First-principles data

When ZrTi2Si2 [P4/mbm] is calculated with SG4, the formation energy is -0.88 eV per atom.

When ordered ZrSn0.375Si0.125Ge0.5 [Cm] is calculated with DFT-PBEsol, the formation energy is -0.76 eV per atom.